Computed values

As measured, GeO2 (rutile, P42/mnm) has a band gap of 4.68 eV. With DD-RSH-CAM with spin-orbit coupling, we obtain for GeO2 (space group C2/m) a computed energy gap of 7.32 eV.

With DFT-HSE06, we obtain for MgSe3V2 (space group P-6m2, no. 187) a computed energy gap of 2.78 eV.